## amorphous InGaZnO4 generated with a cooling rate of 3 K/ps, O atom (bonded to 1 Ga and 3 Zn; 3.09 Å from the defect) at an O vacancy holding one H (charge +1; as H on metal; the missing O was bonded to 2 In, 1 Ga and 1 Zn; nearest metals Ga at 1.6 Å, Zn at 2.0 Å, In at 2.2 Å, In at 2.6 Å and Zn at 3.3 Å)
r2SCAN meta-GGA results
remark: not checked against measurements; a learned potential made the glass; without the cell's charged background, about 0.2 eV higher per unit of positive charge; with the core hole its sign may differ
O 1s BE shift (initial state only) vs. mean O BE of the defect-free film: 0.35 eV
initial-state ΔBE(O 1s) vs. the same atom without the defect: 0.16 eV

## (101) surface of α-cristobalite SiO2 with a single-silanol density of 4.9 nm⁻², Al atom (in C2H6AlO3; bonded to 2 C, and to 2 O of the surface) of the adsorbed product of the step O-AlMe2* + O3 → O-AlMe(CH2-OOOH)* (earlier: AlMe3 monomer binds at O-H and loses Me as CH4), adsorption density 0.61 nm⁻²
HSE06 ΔSCF on r2SCAN+rVV10 geometries results
remark: its lab check passed, but had no case like this; its calibration, in a metal, may not carry over; the product may have lower forms
aluminum 2p3/2 ionisation energy referred to the adsorbate-free surface's vacuum level after calibration against a single measured line: 79.45 eV

## a-HfO2 with a surface OH coverage of 6.7 per nm², reaction aniline → aniline* (which only swaps a proton with the surface), 1.19 nm² surface unit cell, gas-phase pressure of 10 Pa
transition-state theory on rev-vdW-DF2//r2SCAN+rVV10 results
remark: this method missed its lab check on sticking probabilities; one patch of a glass that a learned potential made; the saddle may be that of another motion; the step only swaps a proton, and leaves the molecule whole; with estimated vibrations
activation energy for reaction out of the adsorbed state from the Arrhenius equation at 250 °C: 1.10 eV
log10 of the first-order rate constant for reaction of the adsorbed species, in s⁻¹, at 250 °C: 2.5
log10 of the forward rate per site in s⁻¹ at 250 °C, ignoring the reverse reaction: -1.2